Computed values

Calculations on the W/o-ZrO2/W stack in short circuit ((001)-oriented Pca2_1 film, (110)-oriented metal) (8 cation planes thick, bcc W strained to fit the film, abrupt single-domain model, polarization counted from cubic fluorite, with 1/2 N added for each outermost cation at its top interface) with RPBE on r2SCAN+rVV10 geometries (remark: not checked against measurements) yield a ferroelectric modulation of the two-interface mean electron barrier (P↑ minus P↓) of -0.17 eV and a ΔE (Pup state minus P_down state) of 0.07 J m-2. Calculations on a polar o-phase (Pca21) Hf0.5Zr0.5O2 (111) layer between two grounded Pt (111) contacts (6 cation planes thick, ordered alloy, fcc Pt strained to fit the film, abrupt single-domain model, polarization counted from cubic fluorite, with 1 O added for each outermost cation at its top interface) with r2SCAN+rVV10 (remark: not checked against measurements; an electrode reconstructed) yield a ferroelectric modulation of the two-interface mean electron barrier (P↑ minus P↓) of 0.25 eV and a bias VTE on the top electrode for degenerate ±P states (linear approximation) of 0.53 V. With r2SCAN+rVV10, we obtain for a shorted capacitor of polar (Pca21) Hf0.5Zr0.5O2 (111) between Ir(111) electrodes (6 cation planes thick, ordered alloy, fcc Ir strained to fit the film, abrupt single-domain model, polarization counted from cubic fluorite, with 1/2 F added for each outermost cation at its top interface) (remark: not checked against measurements) a ferroelectric modulation of the two-interface mean electron barrier (P↑ minus P↓) of 0.01 eV, a ΔE (Pup state minus P_down state) of -0.52 J m-2 and a bias VTE on the top electrode for degenerate ±P states (linear approximation) of 0.75 V.